DFT results

Q: What does r2SCAN+rVV10 and r2SCAN give for NaBaP (space group P-62m, hexagonal)?
A: The largest squared electromechanical coupling factor for thickness-shear vibration is 0.0 %, the maximum e31,f is 0.04 C/m² and the maximum energy harvesting figure of merit is 0.01 GPa.

Task: estimate the r2SCAN meta-GGA result for CuBe2GaS4 (space group I-42m, tetragonal).
Answer: largest squared electromechanical coupling factor for thickness-shear vibration 0.4 %, maximum e31,f 0.14 C/m² and maximum energy harvesting figure of merit 0.3 GPa

Task: estimate the r2SCAN+U and HSE06 result for La3MnGa5O14 (space group P321, trigonal).
Answer: largest squared electromechanical coupling factor for thickness-shear vibration 1.9 %, maximum e31,f 0.60 C/m² and maximum energy harvesting figure of merit 2.3 GPa

Task: estimate the r2SCAN+U result for LiInMo3O8 (space group P3m1).
Answer: largest squared electromechanical coupling factor for thickness-shear vibration 2.5 %, maximum e31,f 0.53 C/m² and maximum energy harvesting figure of merit 2.3 GPa

Task: estimate the r2SCAN meta-GGA result for Be2Si2As3P (space group C2, monoclinic).
Answer: largest squared electromechanical coupling factor for thickness-shear vibration 0.4 %, maximum e31,f 0.20 C/m² and maximum energy harvesting figure of merit 0.4 GPa

Q: What does r2SCAN meta-GGA give for K3VO4 (space group I-42m)?
A: The largest squared electromechanical coupling factor for thickness-shear vibration is 27.9 %, the maximum e31,f is 0.61 C/m² and the maximum energy harvesting figure of merit is 6.3 GPa.

Task: estimate the r2SCAN meta-GGA result for La2SeSF2 (space group P4mm).
Answer: largest squared electromechanical coupling factor for thickness-shear vibration 1.9 %, maximum e31,f 0.46 C/m² and maximum energy harvesting figure of merit 1.4 GPa

Task: estimate the r2SCAN+U result for LaCoSeO6 (space group P312, trigonal).
Answer: largest squared electromechanical coupling factor for thickness-shear vibration 1.1 %, maximum e31,f 0.47 C/m² and maximum energy harvesting figure of merit 1.7 GPa

Task: estimate the r2SCAN meta-GGA result for Be2Ge2As3P (space group C2, monoclinic).
Answer: largest squared electromechanical coupling factor for thickness-shear vibration 0.3 %, maximum e31,f 0.18 C/m² and maximum energy harvesting figure of merit 0.3 GPa

Q: What does r2SCAN+U and HSE06 give for CoMn2SiO4 (space group Cm, monoclinic)?
A: The largest squared electromechanical coupling factor for thickness-shear vibration is 3.8 %, the maximum e31,f is 0.73 C/m² and the maximum energy harvesting figure of merit is 5.5 GPa.

Q: What does r2SCAN meta-GGA give for Mg2CdS3 (space group Fdd2)?
A: The largest squared electromechanical coupling factor for thickness-shear vibration is 4.8 %, the maximum e31,f is 0.32 C/m² and the maximum energy harvesting figure of merit is 1.6 GPa.

Task: estimate the r2SCAN meta-GGA result for Li6AsS5I (space group Cc, monoclinic).
Answer: largest squared electromechanical coupling factor for thickness-shear vibration 5.2 %, maximum e31,f 0.27 C/m² and maximum energy harvesting figure of merit 1.1 GPa